DFT results

- bare Si(100), with buckled dimers (p(2×2)) versus amorphous SiO2 with 4.1 OH per nm², initial uptake of BCl3 with no inhibitor, precursor at 10 Pa: transition-state theory on HSE06-D3(BJ)//r2SCAN+rVV10 (no better than guessing on published processes) (remark: r2SCAN+rVV10 missed its lab check on sticking probabilities; first steps on ideal surfaces, not a film's selectivity; one patch of a glass that a learned potential made; the limits are for a further step that takes 1 s or no time; the slab has a lower form; this approach missed its lab check on selectivity; uptake on bare Si may be too high) log10 relative uptake rate (bare Si vs. SiO$_2$, 600 °C, lower limit) -1.1, upper limit on the base-10 logarithm of the ratio of precursor uptake rates on bare silicon versus SiO$_2$ at 600 °C 1.4